Computed values

Q: What does r²SCAN+rVV10 give for a freestanding (-111)-oriented monoclinic ZrO₂ (P21/c) thin film with a thickness of 6 cation layers (bare, doped with 1 La for Zr and 1 F for O per 44 Å² cell, dopants in the second cation layer) (remark: not checked against measurements)?
A: The La incorporation energy from hexagonal La₂O₃ and HF with monoclinic ZrO₂ and H₂O formed is -0.089 eV per La and the dopant-induced shift in the vacuum-level step ΔE_vac (dopant side minus far side) is 0.49 eV.